First-principles data

F on O's site next to F on O's site in HfO2 [Pca21] (charge -1, spin 1/2, on the O site with 3 Hf at a mean 2.10 Å and the O site with 4 Hf at a mean 2.18 Å, about C1 symmetry, nucleus: Hf with 6 O at 2.07 to 2.42 Å, with the most spin) was studied in PBEsol on HSE06 geometries (remark: this charge is never the stable one; the electron may be partly the host's own), where its net spin on the atom (in its Voronoi cell) equals 0.182 electrons.
the reaction Ru(MeCp)2* → Ru(MeCp)* + (MeCp)* on Ru(0001) precovered with 10.1 H per nm² (slab area 1.59 × 10⁻¹⁴ cm² per cell) was studied in rev-vdW-DF2 (remark: this method missed its lab check on clean surfaces' barriers; the search may have missed a lower arrangement of the layer; DFT didn't follow the whole path), where its activation barrier from the adsorbed reactant equals 1.44 eV and its energy of the transition state relative to the gas-phase reactant equals 0.33 eV.
A substitutional iridium impurity at the silicon site in zinc-blende Si$_{0.5}$Ge$_{0.5}$ (an ordered alloy, charge 0, spin 1/2, about C3v symmetry, nucleus: Ir with 4 Ge at 2.38 to 2.39 Å, part of the defect and with the most spin) was studied in HSE06, where its net spin on the atom (in its Voronoi cell) equals 0.312 electrons, its net s spin on the atom (in its PAW sphere) equals 0.010 electrons, its net p spin on the atom (in its PAW sphere) equals 0.019 electrons and its net d spin on the atom (in its PAW sphere) equals 0.156 electrons.
cubic zinc-blende GaN with 8.33% of the cations substituted by Be and 8.33% by Sn (relaxed lattice parameters and positions (zero stress), one Ga$_{40}$Be$_{4}$Sn$_{4}$N$_{48}$ SQS, no configurational averaging) was studied in r2SCAN+rVV10, where its mean Bader charge of Ga equals 1.65 e, its mean Bader charge of Sn equals 2.01 e, its mean Bader charge of Be equals 1.73 e and its mean Bader charge of N equals -1.68 e.
The removal of one surface atom as Rh(g) on I adsorbed on clean Rh(111), coverage 4.0 nm⁻² (periodic surface cell, 0.75 nm² in area) was studied in rev-vdW-DF2//r2SCAN+rVV10 (remark: not checked against measurements; an upper bound; r2SCAN+rVV10's magnetism here may be an artefact), where its removal energy (at the easiest site found, with any ligands taken from the surface) equals 7.16 eV.
Ti(OiPr)4 adsorbed on bare Ti(0001) (molecularly adsorbed at 0.64 per nm²) was studied in r2SCAN+rVV10 (remark: partly dissociated, with a bond stretched by over 18%; the slab's magnetism is unchecked; the slab's magnetism is probably much exaggerated; at best metastable, as a reacted form is lower in r2SCAN+rVV10), where its deformation energy of the surface equals 1.57 eV, its deformation energy of the adsorbate equals 6.00 eV, its interaction energy of the deformed adsorbate and surface equals -12.39 eV and its nonlocal dispersion term of the adsorption energy equals -1.32 eV.
An ordered alloy formed by replacing 1 out of every 2 Ga atoms with Sc in GaN [P6$_{3}$mc] (wurtzite, charge-neutral GaScN$_{2}$ supercell, space group P3m1, Sc occupying entire (0001) planes) was studied in r2SCAN (remark: good to about 1 Å³), where its volume change per Sc atom (from the pure host) equals 5.9 Å³.
the reaction H2* → 2 H* on Si-terminated PtSi(011) (axes b < a < c) precovered with 5.1 H per nm² (slab area 1.58 × 10⁻¹⁴ cm² per cell) was studied in RPBE//rev-vdW-DF2 (remark: not checked against measurements), where its reaction energy (each species adsorbed separately) equals 0.39 eV.
Within HSE06, a substitutional aluminum impurity at the silicon site adjacent to a substitutional magnesium impurity at the silicon site in 4H-CSi [P6$_{3}$mc] (4H polytype, charge 0, spin 3/2, on the hexagonal site of Si and the quasi-cubic site of Si, about Cs symmetry, nucleus: Mg with 4 C at 2.10 to 2.13 Å, part of the defect, 2.1 Å from the atom with the most spin) (remark: the isotropic part lacks core polarization) is found to have an isotropic ²⁵Mg hyperfine coupling a of 9.88 MHz and an axial ²⁵Mg hyperfine coupling b (A∥ = a + 2b) of -0.39 MHz.
An N atom (bonded to 2 C and Hf, and to In of the surface; one of 2 alike) of intact adsorbed Hf(NEtMe)4 on adsorbate-free In$_{2}$O$_{3}$(111) in the bixbyite structure (θ = 0.56 nm⁻²) was studied in PBEsol ΔSCF on r2SCAN+rVV10 geometries (remark: its lab check passed, but had no case like this), where its core-level N 1s binding energy (from the vacuum level of the adsorbate-free surface, calibrated to one measured line) equals 403.65 eV.
Within r2SCAN+rVV10 with HSE06 band edges, interstitial Mo in BiSbTe3 [P2/m] (an ordered alloy, with the pure elements as reservoirs) (remark: an unsure finite-size correction; a lower state may be missing; not checked against measurements) is found to have a formation energy with Fermi level in mid gap of 1.76 eV and a most stable charge with Fermi level in mid gap of 3 e.
Within HSE06 on r2SCAN geometries, an In atom (bonded to 6 O at 2.09 to 2.36 Å) in amorphous InGaO_x (In/Ga = 3/1) (sample 8, generated by quenching, no defect introduced) (remark: such values missed their lab check, which had only other elements; a learned potential made the glass) is found to have a quadrupole coupling C_Q of ¹¹⁵In of -223 MHz.
a 6-layer stack of WSe2 in AbA BcB CaC AbA CaC BcB stacking (sites lettered from the bottom, anions in capitals) was studied in optB86b-vdW (remark: not checked against measurements), where its valence band maximum relative to the vacuum above equals -4.978 eV and its conduction band minimum relative to the vacuum above equals -3.934 eV.
The reaction AsHC(CH3)3* → AsH* + H* + CH2C(CH3)2(g) (β-hydride elimination; the group's β H atom goes to a surface P atom that is bonded to its site) at two bonded surface atoms (In-AsHC(CH3)3 and P-H) on otherwise clean InP(110) (1.47 nm² cell) was studied in rev-vdW-DF2//r2SCAN+rVV10 (remark: not checked against measurements; a lower path may exist), where its activation barrier equals 2.48 eV and its reverse barrier (from the adsorbed products) equals 1.08 eV.
Within HSE06, Mg on Sc's site next to Zr on Sc's site in cubic Sc2O3 [Ia-3] (in its lowest form at each charge) (remark: the pair may not be bound; not checked against measurements) is found to have a lowest principal value of the elastic dipole (positive if it expands the crystal) (charge -2, Fermi level at the valence band top) of 4.4 eV, a middle principal value of the elastic dipole (positive if it expands the crystal) (charge -2, Fermi level at the valence band top) of 7.0 eV and a highest principal value of the elastic dipole (positive if it expands the crystal) (charge -2, Fermi level at the valence band top) of 8.2 eV.
the breaking of the silicon–silicon bond in SiHF$_{2}$-SiH$_{3}$ (a molecular model of silicon) by the F⁻ anion with the NH$_{4}$⁺ cation in water (associative reaction path, 1 M etchant as a preformed complex, 3 added explicit waters) was studied in DLPNO-CCSD(T)/CBS//B3LYP-D4 plus ωB97M-V/SMD solvation (remark: this method missed its lab check; the change with temperature is unreliable), where its log10 of the Eyring rate per bond in s⁻¹ (80 °C, 1 mol/L of preassociated etchant) equals 1.4.
Within B3LYP-D4/C-PCM, the attack of the HO$_{2}$⁻ anion on the Si-N bond of the silicon nitride model cluster Si(OH)F$_{2}$-NHSiH$_{3}$ in aqueous solution, cleaving it with the O-O bond of the anion preserved (with 3 extra explicit water molecules and 1 M etchant, via an associative route) (remark: this method missed its lab check; a deeper minimum may come first, from which it would be higher; ωB97M-V's Si-N barriers are far below those from measured etch rates) is found to have a Gibbs energy rise at 25 °C (between the two points that set ωB97M-V's barrier) of 37.7 kJ/mol.
Within ωB97M-V/SMD//B3LYP-D4, the intermediate in the aqueous oxidation of the Si-Si bond of SiH(OH)-Si on an edge of a ten-atom cage cut from silicon and capped with H, as on a (100) face (a cluster model of silicon) by H2SO5 (3 further explicit waters, etchant at 1 mol/L, its parts already together, multistep oxidation; at this point: adduct) is found to have a Si-Si Wiberg bond order (bond to the leaving group) of 0.87, an intrinsic atomic orbital charge on the central Si of 0.88 e and an intrinsic atomic orbital charge on the leaving Si of -0.03 e.
Ti(N(CH3)2)2Cl2 adsorbed on Al-terminated γ-TiAl(110) precovered with 3.7 N(CH3)2 per nm² (slab area 1.37 × 10⁻¹⁴ cm² per cell) was studied in rev-vdW-DF2, where its longest Ti-N bond length within the adsorbate equals 1.88 Å, its longest C-N bond length within the adsorbate equals 1.46 Å and its longest Ti-Cl bond length within the adsorbate equals 2.27 Å.
A substitutional sodium impurity at the magnesium site in ordered Mg$_{0.5}$Zn$_{0.5}$O [Pmc2$_{1}$] (ordered alloy, elemental reference states for all atomic chemical potentials) was studied in HSE06 (remark: not checked against measurements), where its formation energy with Fermi level in mid gap equals 4.01 eV, its most stable charge with Fermi level in mid gap equals -1 e, its formation energy with Fermi level at valence band top (charge +1) equals 5.08 eV, its formation energy with Fermi level at valence band top (charge 0) equals 5.25 eV and its formation energy with Fermi level at valence band top (charge -1) equals 5.94 eV.
Within r2SCAN, aluminum substituted for titanium at the (101) twin boundary in C54-structured TiSi$_{2}$ (one solute atom per 0.80 nm², Miller indices for the setting with short a, intermediate b and long c) (remark: not checked against measurements; the host has moments that may be an artifact) is found to have a Rice-Wang change in the work of separation per solute atom (negative if embrittling) (solute at its most stable site on either fracture surface) of -1.56 eV, a change in the work of separation per area (solute at its most stable site on either fracture surface) of -0.31 J/m² and a free-surface segregation energy from a substitutional site in bulk TiSi2 (negative if bound) (solute at its most stable site on either fracture surface) of -1.78 eV.
Within rev-vdW-DF2, a single Au adatom on bare MgO(100) (remark: the same calculation in r2SCAN+rVV10 missed its lab check on metal adatoms) is found to have an adsorption energy from the free atom (negative if bound) of -1.077 eV.
The recoil ejection of N from the surface of β-Si3N4(10-10) with 4.5 NH2 and 4.5 NH per nm² (kick along the outward normal to the N atom, which has 3 N-Si bonds to the surface and lies 2.70 Å below the highest atom, 1.32 nm² cell at 0 K, one trajectory after a recoil of 17.59 eV) was studied in r2SCAN molecular dynamics, where its kinetic energy of the N along the normal (at 3.53 fs) equals 15.58 eV, its kinetic energy of the N along the normal (at 7.42 fs) equals 11.37 eV, its kinetic energy of the N along the normal (at 11.32 fs) equals 6.82 eV, its kinetic energy of the N along the normal (at 17.73 fs) equals 3.16 eV, its kinetic energy of the N along the normal (at 26.86 fs) equals 1.93 eV and its kinetic energy of the N along the normal (at 37.25 fs) equals 1.58 eV.
a (110) superlattice of rock-salt MgO and ZnO (3 and 1 cation planes in turn, stress-free, space group Pmmm, pseudocubic axes a ≤ b, single domain at 0 K and fixed strain) was studied in LDA (remark: not checked against measurements; r2SCAN+rVV10 misses the rise in permittivity seen in real (Be,Mg)O films), where its permittivity between fields of ±1 MV/cm (normal to the layers) equals 11.5, its polarization induced by 1 MV/cm (normal to the layers) equals 0.93 μC/cm² and its energy density stored at 1 MV/cm (normal to the layers) equals 0.46 J/cm³.
A calcium monovacancy in alpha-CaF$_{2}$ (total spin moment of 1 μB in the -1 charge state and 0 μB in the -2 charge state) was studied in r2SCAN, where its mass-weighted displacement ΔQ between the charge states (-1/-2) equals 4.41 amu^½ Å and its largest displacement of an atom between the charge states (-1/-2) equals 0.56 Å.
the reaction cyclo[CCCH2CH2CCH(O)CH2CH2]* + O* → cyclo[CCCH2CH2CH(O)CCH2CH]* + OH* on Ir(100) was studied in r2SCAN+rVV10//rev-vdW-DF2 (remark: not checked against measurements), where its reaction energy (each species adsorbed separately) equals -0.32 eV.
Within LAK on r2SCAN geometries, an H atom (neighbours Zn at 1.66 Å (which has 3 O), In at 1.89 Å (4 O); nearest O at 2.61 and 2.66 Å) at an O vacancy with one H 2.6 Å away (charge +1; as H on metal; the missing O was bonded to 1 In and 3 Zn; the metals nearest to the vacant site are Zn at 2.4 Å, Zn at 2.6 Å, Zn at 2.7 Å, In at 2.9 Å and Zn at 3.1 Å) in amorphous InZnO_x (In/Zn = 1/5) (remark: such values missed their lab check, which had only other elements; a learned potential made the glass; includes a lasting rearrangement of the glass) is found to have a quadrupole coupling C_Q of ²H of 0.067 MHz and a field-gradient asymmetry η of 0.37.
gaseous Mn(CO)2 (name: dicarbonylmanganese) was studied in G0W0@ωB97X-D3(BJ)//ωB97X-D3(BJ) (remark: not checked against measurements), where its binding energy of occupied level 1 (counted from the highest, with levels of like energy grouped) equals 6.4 eV, its binding energy of occupied level 2 (counted from the highest, with levels of like energy grouped) equals 7.9 eV, its binding energy of occupied level 3 (counted from the highest, with levels of like energy grouped) equals 8.3 eV, its binding energy of occupied level 4 (counted from the highest, with levels of like energy grouped) equals 9.0 eV, its binding energy of occupied level 5 (counted from the highest, with levels of like energy grouped) equals 13.9 eV and its binding energy of occupied level 6 (counted from the highest, with levels of like energy grouped) equals 15.2 eV.
the homogeneous gas-phase protolytic reaction between W(NH$_{2}$)$_{3}$Cl$_{3}$ and NH$_{3}$ producing W(NH$_{2}$)$_{4}$Cl$_{2}$ and HCl was studied in ωB97X-D3(BJ), where its transition-state entropy at 298 K and 1 bar (relative to the separated reactants, singlet path, step 2 of 2) equals -132.2 J/(mol K) and its zero-point contribution to the transition-state enthalpy (relative to the separated reactants, singlet path, step 2 of 2) equals -4.0 kJ/mol.
Within HSE06, O interstitial near the amorphous HfO$_{2}$/amorphous In$_{3}$GaZn$_{2}$O$_{8}$ interface (site 1.4 Å deep on the a-HfO$_{2}$ side of interface 2, coordination 2 Hf + 1 O for q = 0, 2 Hf + 1 Zn for q = -2) (remark: one site in one model; one charge is only metastable; the defect moves or rebonds away from this site; not converged with the cell's size; this method missed its lab check) is found to have a transition level above valence band of amorphous In3GaZn2O8 (0/-1) of 2.72 eV, a transition level below conduction band of amorphous In3GaZn2O8 (0/-1) of -0.46 eV, a transition level above valence band of amorphous HfO2 (0/-1) of 2.67 eV and a transition level below conduction band of amorphous HfO2 (0/-1) of 2.89 eV.
a single Pt adatom on Mo(110) under 1.5% of biaxial compression was studied in PBEsol (remark: the same calculation in r2SCAN+rVV10 missed its lab check on metal adatoms), where its adsorption energy from the free atom (negative if bound) equals -6.897 eV.
A free-standing 0.72 nm thick (0001) film of TaN [P-6m2] (5 atomic layers, both faces Ta-terminated, with 6.7 F atoms/nm² adsorbed in an ordered layer on the top face, 300 K, current along [1-100]) was studied in PBEsol on rescaled r2SCAN geometries (remark: not checked against measurements; functionals differ widely on its moments), where its ballistic conductance per width equals 4.62 G₀/nm, its ballistic conductance per cross-sectional area equals 0.498 ×10¹⁵ S/m², its ratio to the bulk's ballistic conductance per area equals 10.7, its ratio to the bulk's conductivity (at the same constant relaxation time) equals 9.75 and its ratio to the clean film's ballistic conductance (along the same crystal direction) equals 0.565.